Simulation summary

yttrium ruthenium boride (YRuB₂) (space group #62), (101) surface by r2SCAN => Ead (intact H₂O, r2SCAN) -0.94 eV
titanium vanadium carbide (TiV₂C₂) (space group #166) by r²SCAN, at 300 K with vibrations => vibrationally corrected r²SCAN volume at 300 K 10.66 Å3/atom
CaAl₂Sb₂O₇ (space group #155) by r²SCAN+rVV10 => cell volume per atom 14.9 Å3/atom
In₅As₃S₃ (space group #8), (331̄) surface by r2SCAN => surface energy per unit area 0.54 J m-2
GeVO₂ (space group #12) by r²SCAN+U => heat of formation -1.75 eV/atom
zinc beryllium sulfide (Zn₃BeS₄) (space group #121), (110) surface by band alignment in G0W0 (on r²SCAN's bands) => G0W0 ionization potential 7.50 eV
La₃SbSe₂ (space group #71), (103) surface by r2SCAN => surface energy per unit area 0.55 J m-2
tantalum silicide (TaSi) (space group #63) by r2SCAN => average energy of a set of vacancies 0.58 eV
α-lithium aluminum hexahydride by HSE06 => net spin moment 0.00 μB per atom
sodium copper niobium telluride (NaCu₁₁Nb₄Te₁₆) (space group #121) by HSEsol => heat of formation -0.40 eV/atom
yttrium nickel boride (Y₃Ni₁₃B₂) (space group #191), (0001) surface by r2SCAN (remark: on the Ni side of (0001), next to Ni) => H₂ dissociation barrier relative to the adsorbed molecule at the r2SCAN level 0.00 eV, r2SCAN dissociative adsorption energy of H₂ (adjacent fragments) -1.13 eV, TS energy for H₂ bond scission calculated with the r2SCAN meta-GGA -0.28 eV
intermetallic La₃Ni₂Cu₃ (space group #63), interstitial S atom by r2SCAN => binding energy Eb of one inserted S atom 3.00 eV, lattice volume expansion due to a single sulfur interstitial 15.9 Å³, ΔM_tot of the cell on adding one S atom 0.00 Bohr magnetons